DFT results

1. monoclinic hafnium oxide, Liᵢ center, charge 0, spin 1/2, about C1 symmetry, nucleus: Hf with 7 O at 2.07 to 2.25 Å, 3.22 Å from the atom with the most spin: r²SCAN on HSE06 geometries (remark: this charge is never the stable one) Voronoi spin population of the atom 0.149 electrons
2. Si(100)-(2×1), with one H on each dimer atom, reaction Si(nPr)(OMe)3 → Si(nPr)(OMe)2* + OMe* (opening one of the surface's Si-Si bonds; Si(nPr)(OMe)3 = trimethoxy(propyl)silane), 1.18 nm² cell: r²SCAN+rVV10 (remark: not checked against measurements) ΔE, separated reactants → adsorbed products 0.07 eV